PBEsol run on ZrVTe3S5 in P1 (remark: doubtful) finished: formation energy referenced to the P422 phases of ZrVTe₈ and ZrVS₈ = 21.17 meV atom⁻¹
rVV10 run on GeSb₂Te₄ in R3m, free-standing 2D crystal, 2L finished: energy of cleavage = 0.52 J/m2